ωB97M-V//ωB97X-D3(BJ) run on F⁻ production by DEA to gas-phase SiHFI with SiHI as the neutral fragment (remark: not checked against measurements) finished: 0 K thermochemical limit for the reaction = 1.59 eV
CCSD(T)//ωB97X-D3(BJ) run on dissociative electron ionisation of an isolated GaCl3(OH2) molecule into GaCl2(OH2)⁺, atomic chlorine and 2 outgoing electrons (remark: not checked against measurements) finished: 0 K thermochemical limit for the reaction = 11.31 eV
ωB97M-V//ωB97X-D3(BJ) run on gas-phase dissociative electron attachment e⁻ + Fe(CO)3(OH2) → Fe(CO)2(OH2)⁻ (as loosely held pieces) + CO (remark: not checked against measurements; a ground state's spin is unsure; spin-contaminated) finished: 0 K thermochemical limit for the reaction = 0.64 eV
CCSD(T)//ωB97X-D3(BJ) run on Br⁻ production by DEA to gas-phase IrCl2Br with IrCl2 as the neutral fragment (remark: not checked against measurements) finished: 0 K thermochemical limit for the reaction = -1.29 eV
PBE0-D3(BJ)//ωB97X-D3(BJ) run on Br⁻ production by DEA to gas-phase ZrOBr with ZrO as the neutral fragment (remark: not checked against measurements; a ground state's spin is unsure) finished: 0 K thermochemical limit for the reaction = 0.99 eV
r²SCAN-D4//ωB97X-D3(BJ) run on the gas-phase dissociative electron attachment e⁻ + CH3CF3 → CF3CH2⁻ + H, parent molecule: 1,1,1-trifluoroethane (remark: not checked against measurements) finished: 0 K thermochemical limit for the reaction = 2.97 eV
B2GP-PLYP-D3(BJ)//ωB97X-D3(BJ) run on gas-phase dissociative ionization e⁻ + Ga(CH2tBu)Cl2 → Ga(CH2tBu)Cl⁺ + Cl + 2 e⁻ (remark: not checked against measurements) finished: 0 K thermochemical limit for the reaction = 10.87 eV
r²SCAN-D4//ωB97X-D3(BJ) run on gas-phase dissociative ionization e⁻ + ZnMePh → ZnPh + CH3⁺ + 2 e⁻ (remark: not checked against measurements) finished: 0 K thermochemical limit for the reaction = 13.08 eV
ωB97M-V//ωB97X-D3(BJ) run on H⁻ production by DEA to gas-phase SeHI with SeI as the neutral fragment (remark: not checked against measurements) finished: 0 K thermochemical limit for the reaction = 2.16 eV
PBE0-D3(BJ)//ωB97X-D3(BJ) run on dissociative electron ionisation of an isolated SiH2ClI molecule into SiH2Cl⁺, atomic iodine and 2 outgoing electrons (remark: not checked against measurements) finished: 0 K thermochemical limit for the reaction = 11.11 eV
PBE0-D3(BJ)//ωB97X-D3(BJ) run on electron-impact ion-pair formation from gas-phase ZnH(NH2) yielding ZnH⁺ and NH2⁻ (remark: not checked against measurements) finished: 0 K thermochemical limit for the reaction = 10.86 eV
PBE0-D3(BJ)//ωB97X-D3(BJ) run on pyridine-loss channel leading to BF3⁻ in gas-phase DEA to BF3·py, py: pyridine (remark: not checked against measurements) finished: 0 K thermochemical limit for the reaction = 1.46 eV
r²SCAN-D4//ωB97X-D3(BJ) run on C2H4⁺ + Mo⁻ ion-pair channel in gas-phase electron–Mo(C2H4) collisions (remark: not checked against measurements) finished: 0 K thermochemical limit for the reaction = 10.73 eV
PBE0-D3(BJ)//ωB97X-D3(BJ) run on the gas-phase dissociative electron attachment e⁻ + CH2=CF → C2HF⁻ + H, parent molecule: 1-fluorovinyl radical (remark: not checked against measurements) finished: 0 K thermochemical limit for the reaction = 2.50 eV
B2GP-PLYP-D3(BJ)//ωB97X-D3(BJ) run on the gas-phase ion-pair formation e⁻ + Ir(allyl)(CO)2 → Ir(CO)2⁻ + allyl⁺ + e⁻ (remark: not checked against measurements) finished: 0 K thermochemical limit for the reaction = 9.27 eV
CCSD(T)//ωB97X-D3(BJ) run on gas-phase dissociative ionization e⁻ + GaMe2(iPr) → GaMe(iPr)⁺ + CH3 + 2 e⁻ (remark: not checked against measurements) finished: 0 K thermochemical limit for the reaction = 9.06 eV
PBE0-D3(BJ)//ωB97X-D3(BJ) run on the gas-phase ion-pair formation e⁻ + Co(CO)(NO)(NCMe) → Co(CO)(NCMe)⁺ + NO⁻ + e⁻, NCMe: acetonitrile (remark: not checked against measurements) finished: 0 K thermochemical limit for the reaction = 7.12 eV
ωB97M-V//ωB97X-D3(BJ) run on formation of the SiH2⁺/H⁻ ion pair in electron collisions with free SiH3 molecules (remark: not checked against measurements) finished: 0 K thermochemical limit for the reaction = 11.10 eV
ωB97M-V//ωB97X-D3(BJ) run on the gas-phase dissociative ionization e⁻ + WO2H → WO2⁺ + H + 2 e⁻ (remark: not checked against measurements) finished: 0 K thermochemical limit for the reaction = 12.15 eV
PBE0-D3(BJ)//ωB97X-D3(BJ) run on gas-phase dissociative ionization e⁻ + ZrCp(NH2)2 → Zr(NH2)2⁺ + Cp + 2 e⁻ (remark: not checked against measurements) finished: 0 K thermochemical limit for the reaction = 10.46 eV
r²SCAN-D4//ωB97X-D3(BJ) run on gas-phase dissociative electron attachment e⁻ + MoCl5(NHMe) → MoCl4(NHMe)⁻ + Cl (remark: not checked against measurements) finished: 0 K thermochemical limit for the reaction = -1.73 eV
PBE0-D3(BJ)//ωB97X-D3(BJ) run on gas-phase dissociative ionization e⁻ + BF3(OMe2) → BF3 + Me2O⁺ + 2 e⁻ (remark: not checked against measurements) finished: 0 K thermochemical limit for the reaction = 10.12 eV
B2GP-PLYP-D3(BJ)//ωB97X-D3(BJ) run on Ta(NH2)⁻ + NH2 channel of dissociative attachment to Ta(NH2)2 in the gas phase (remark: not checked against measurements) finished: 0 K thermochemical limit for the reaction = 4.33 eV
ωB97M-V//ωB97X-D3(BJ) run on formation of the SiCl2I⁺/F⁻ ion pair in electron collisions with free SiFCl2I molecules (remark: not checked against measurements) finished: 0 K thermochemical limit for the reaction = 10.67 eV
B2GP-PLYP-D3(BJ)//ωB97X-D3(BJ) run on gas-phase dissociative ionization e⁻ + HfCpBr2 → HfBr2⁺ + Cp + 2 e⁻ (remark: not checked against measurements) finished: 0 K thermochemical limit for the reaction = 12.16 eV
r²SCAN-D4//ωB97X-D3(BJ) run on the gas-phase dissociative ionization e⁻ + SnCl → Sn⁺ + Cl + 2 e⁻ (remark: not checked against measurements) finished: 0 K thermochemical limit for the reaction = 11.21 eV
ωB97M-V//ωB97X-D3(BJ) run on gas-phase ion-pair formation e⁻ + SiMe2(NiPr2) → SiMe(NiPr2)⁺ + CH3⁻ + e⁻ (remark: not checked against measurements) finished: 0 K thermochemical limit for the reaction = 9.17 eV
r²SCAN-D4//ωB97X-D3(BJ) run on dissociative ionization of gaseous TeH(CF3) by electron impact to give TeH + CF3⁺ + 2 e⁻ (remark: not checked against measurements) finished: 0 K thermochemical limit for the reaction = 11.14 eV
ωB97M-V//ωB97X-D3(BJ) run on dissociative electron ionisation of an isolated HOBr molecule giving neutral OH, Br⁺ and 2 outgoing electrons (remark: not checked against measurements) finished: 0 K thermochemical limit for the reaction = 13.74 eV
r²SCAN-D4//ωB97X-D3(BJ) run on gas-phase ion-pair formation e⁻ + Rh(C5Me5)(C2H4) → Rh(C2H4)⁺ + C5Me5⁻ + e⁻ (remark: not checked against measurements) finished: 0 K thermochemical limit for the reaction = 9.29 eV
CCSD(T)//ωB97X-D3(BJ) run on the gas-phase dissociative electron attachment e⁻ + WCl3(OH) → WCl3 + OH⁻ (remark: not checked against measurements) finished: 0 K thermochemical limit for the reaction = 2.34 eV
r²SCAN-D4//ωB97X-D3(BJ) run on formation of the GeFBr⁺/F⁻ ion pair in electron collisions with free GeF2Br molecules (remark: not checked against measurements) finished: 0 K thermochemical limit for the reaction = 10.25 eV